First-principles data

Crystal & Symmetry & Method & Result \\
\hline
InI (indium(I) iodide) & Cmcm & HSE06, corrected for spin-orbit coupling & calculated band gap 1.77 eV \\
CrF3 (chromium(III) fluoride) & R-3c & optB88-vdW & volume 11.6 Å³ per atom \\